Formula; Case; Theory; Remark; Transition-state energy of a proton's move on adsorption (relative to the separated reactants) [eV]
AlN(0001) with a mixed 3:1 NH₂:NH₃ termination, one group on every top Al atom; reaction N-H* + MoCl5 → N-MoCl4* + HCl, 1.00 nm² cell; optB88-vdW//r²SCAN+rVV10; "r2SCAN+rVV10 missed its lab check on barriers; a lower path may exist; a proton moves first, over the path's highest saddle; the polar slab has an unscreened field"; -0.22
amorphous Ta₂O₅ surface with an OH density of 4.7 nm⁻²; reaction O-H* + MoF6 → O-MoF5* + HF, 1.27 nm² cell; r²SCAN+rVV10; "this method missed its lab check on barriers; a lower path may exist; a proton moves first, over the path's highest saddle; one patch of a glass that a learned potential made; the slab has a lower form"; -0.89